According to N12, Sc3Mn2CuPb3 (space group Amm2) (remark: doubtful: it includes the strain energy of another functional's geometry) has an energy of mixing from ScCuPb and ScMnPb in the P-62m structure of 32.61 meV/atom.